ZrCu2Ga [P4/mmm] was studied in PBEsol, where its elastic stiffness coefficient c13 equals 113.9 GPa, its elastic stiffness coefficient c33 equals 150.8 GPa, its elastic stiffness coefficient c44 equals 60.02 GPa, its polarization-averaged intraband plasma energy equals 5.006 eV, its ħω_p,ab equals 4.052 eV and its Drude ħω_p (c-axis component) equals 6.508 eV.
Within WC, CsRb3S2 [P-4m2] is found to have an elastic stiffness coefficient c13 of 10.08 GPa, an elastic stiffness coefficient c33 of 30.24 GPa, an elastic stiffness coefficient c44 of 5.90 GPa, a Poisson's ratio (Hill) of 0.309, a longitudinal wave speed c_L in a polycrystal of 2.888 km s⁻¹ and a v_t (polycrystal) of 1.519 km s⁻¹.